{"compound": "N2* ⟶ 2 N* on NiSi2(111) with Si termination", "method": "optB88-vdW//rev-vdW-DF2", "remark": "not checked against measurements", "ΔE of reaction with adsorbates at infinite separation [eV]": 0.97}
{"compound": "hydrogen-terminated silicon (111) with one Si-H bond per top-layer atom", "system": "etch step (*Si)Ge(OH)3 + HF(g) → *SiH + GeF(OH)3(g) (HF breaking the last Ge-Si back bond), 1.15 nm² supercell", "method": "HSE06-D3(BJ)//r2SCAN+rVV10 with a CCSD(T) cluster correction", "remark": "r2SCAN+rVV10 missed its lab check on barriers", "intrinsic activation barrier (referenced to the adsorbed reactants) [eV]": 2.32, "relative TS energy (separated reactants = 0) [eV]": 1.83, "backward activation energy E_a,b (adsorbed products as reference) [eV]": 2.09}